First-principles data

- V3TaTi4C4 (space group R3m, no. 160), substitutional Mg on the Ti site (site 2 of 2), 1 in 8: OFR2 (remark: doubtful: it includes the strain energy of another functional's geometry) energy of substitution 1.79 eV
- AlRh5Mg2B2 (space group P4/mbm, no. 127), substitutional N on the B site, 1 in 8: DFT-HSE06 (remark: doubtful: it includes the strain energy of another functional's geometry) energy of substitution 3.01 eV
- RuTaP (space group Pnma, no. 62), substitutional Cr on the Ru site, 1 in 8: DFT-PBEsol energy of substitution 0.46 eV
- Bi2Sb2Te3 (space group R-3m), Pb substituting for Bi, 1 in 8: DFT-PBEsol energy of substitution 0.40 eV